{"formula": "CdYCsSe3", "sg": "#63", "case": "missing cadmium atom", "xc": "r2SCAN+rVV10 with HSE06 band edges", "remark": "further charges may be stable", "zero phonon line (electron capture at charge -1) [eV]": 1.95, "relaxation energy (electron capture at charge -1) [eV]": 0.64, "mean phonon energy (electron capture at charge -1) [meV]": 17, "lower bound on the Huang Rhys factor (electron capture at charge -1)": 36.8, "classical barrier to nonradiative capture (electron capture at charge -1) [eV]": 0.68, "emission peak if radiative (electron capture at charge -1) [eV]": 1.32}
{"formula": "Ba2Ge2Te5", "sg": "#33", "case": "bromine substitutional on tellurium, 4a position with (x, y, z) = (0.08, 0.7, 0.55)", "xc": "r2SCAN+rVV10 with HSE06 band edges", "zero phonon line (hole capture at charge 0) [eV]": 1.09, "relaxation energy (hole capture at charge 0) [eV]": 0.33, "mean phonon energy (hole capture at charge 0) [meV]": 12, "lower bound on the Huang Rhys factor (hole capture at charge 0)": 26.9, "classical barrier to nonradiative capture (hole capture at charge 0) [eV]": 0.43, "emission peak if radiative (hole capture at charge 0) [eV]": 0.75}
{"formula": "Cs2Te3", "sg": "#36", "case": "interstitial hydrogen atom", "xc": "r2SCAN+rVV10 with HSE06 band edges", "zero phonon line (hole capture at charge 0) [eV]": 0.74, "relaxation energy (hole capture at charge 0) [eV]": 0.24, "mean phonon energy (hole capture at charge 0) [meV]": 17, "classical barrier to nonradiative capture (hole capture at charge 0) [eV]": 0.26, "emission peak if radiative (hole capture at charge 0) [eV]": 0.50, "emission width at 300 K (hole capture at charge 0) [eV]": 0.27}
{"formula": "CsErCdTe3", "sg": "Cmcm", "case": "Ba on Cs's site", "xc": "r2SCAN+rVV10 with HSE06 band edges", "zero phonon line (hole capture at charge -1) [eV]": 1.74, "relaxation energy (hole capture at charge -1) [eV]": 0.65, "mean phonon energy (hole capture at charge -1) [meV]": 12, "lower bound on the Huang Rhys factor (hole capture at charge -1)": 54.9, "classical barrier to nonradiative capture (hole capture at charge -1) [eV]": 0.46, "emission peak if radiative (hole capture at charge -1) [eV]": 1.09}
{"formula": "BaZnF4", "sg": "Cmc21", "case": "K on Ba's site", "xc": "r2SCAN with HSE06 band edges", "remark": "further charges may be stable", "zero phonon line (electron capture at charge 0) [eV]": 5.28, "relaxation energy (electron capture at charge 0) [eV]": 1.67, "mean phonon energy (electron capture at charge 0) [meV]": 60, "lower bound on the Huang Rhys factor (electron capture at charge 0)": 27.9, "classical barrier to nonradiative capture (electron capture at charge 0) [eV]": 1.94, "emission peak if radiative (electron capture at charge 0) [eV]": 3.61}
{"formula": "Zn4P6ON12", "sg": "#217", "case": "fluorine substitutional on oxygen", "xc": "r2SCAN with HSE06 band edges", "remark": "further charges may be stable", "zero phonon line (hole capture at charge -1) [eV]": 3.04, "relaxation energy (hole capture at charge -1) [eV]": 1.28, "mean phonon energy (hole capture at charge -1) [meV]": 37, "lower bound on the Huang Rhys factor (hole capture at charge -1)": 35.0, "classical barrier to nonradiative capture (hole capture at charge -1) [eV]": 0.60, "emission peak if radiative (hole capture at charge -1) [eV]": 1.75}
{"formula": "Zn2MoO7Te", "sg": "#4", "case": "thulium substitutional on tellurium", "xc": "r2SCAN with HSE06 band edges", "zero phonon line (electron capture at charge 0) [eV]": 2.63, "relaxation energy (electron capture at charge 0) [eV]": 0.94, "mean phonon energy (electron capture at charge 0) [meV]": 49, "lower bound on the Huang Rhys factor (electron capture at charge 0)": 19.1, "classical barrier to nonradiative capture (electron capture at charge 0) [eV]": 0.76, "emission peak if radiative (electron capture at charge 0) [eV]": 1.69}
{"formula": "Mo3Bi10O24", "sg": "#5", "case": "tin substitutional on bismuth, Wyck. 4c, x/a = 0.24, y/b = 0.48, z/c = 0.81", "xc": "r2SCAN with HSE06 band edges", "zero phonon line (electron capture at charge 0) [eV]": 2.16, "relaxation energy (electron capture at charge 0) [eV]": 1.11, "mean phonon energy (electron capture at charge 0) [meV]": 46, "lower bound on the Huang Rhys factor (electron capture at charge 0)": 24.3, "classical barrier to nonradiative capture (electron capture at charge 0) [eV]": 0.25, "emission peak if radiative (electron capture at charge 0) [eV]": 1.06}